First-principles data

Task: estimate the r²SCAN+rVV10 result for HF-covered Si(110):H (one H atop each top-layer Si atom, 4.8 adsorbed HF per nm²) (simulation cell with a 1.25 nm² cross-section parallel to the surface) (remark: a rebuilt layer, which a real surface needn't reach).
Answer: Q_Bader (mean, before modification) of surface Si that ends up bonded to 1 added H -0.01 e, post-modification mean Bader charge of surface Si bound to 1 added H 0.71 e, pre-modification average Si–Si back-bond distance (bonds that remain unbroken) at surface Si sites that bind 1 added H 2.353 Å and dbb(Si–Si), mean over intact back bonds, after modification, surface Si bonded to 1 added H 2.340 Å

Task: estimate the scalar-relativistic Hartree-Fock result for a two-atom system of uncharged Ne and Cs in free space (lowest state found, referenced to the free atoms) (remark: not checked against measurements).
Answer: interaction potential at an internuclear distance of 2 Å 3.232 eV, interaction potential at an internuclear distance of 2.2 Å 1.639 eV, interaction potential at an internuclear distance of 2.4 Å 0.837 eV, interaction potential at an internuclear distance of 2.6 Å 0.443 eV, interaction potential at an internuclear distance of 2.8 Å 0.250 eV and interaction potential at an internuclear distance of 3 Å 0.156 eV

Q: What does r2SCAN meta-GGA give for the symmetric tilt grain boundary in hcp Ru with tilt axis [1-100] and grain boundary plane (22-41)?
A: The nearest-neighbour Ru–Ru spacing (minimum) is 2.43 Å.

Q: What does HSE06 hybrid DFT give for a gallium atom occupying a titanium lattice site in anatase titania (I41/amd, no. 141) (remark: the host's gap is unsure; not checked against measurements)?
A: The (+3/+2) level relative to the valence band maximum is 0.70 eV and the (+3/+2) level's depth below the conduction band minimum is 2.99 eV.